{"formula": "hydroxylated (1̄11) face of monoclinic-phase HfO₂ bearing 2.3 terminal and 2.3 bridging OH groups per square nanometer", "case": "surface Hf atom (bonded to 5 O, and to O of the adsorbate; 1.5 Å below the adsorbate-free surface's top heavy atom) beside intact adsorbed MeCHO, surface coverage 0.76 nm⁻²", "xc": "HSE06 ΔSCF on r²SCAN+rVV10 geometries", "remark": "its lab check passed, but had no case like this; its calibration, in a metal, may not carry over; a bond of the surface opens; less sure for a transition metal in a compound", "Hf 4f7/2 binding energy (referenced to the vacuum level of the adsorbate-free surface, calibrated to one measured line) [eV]": 21.22}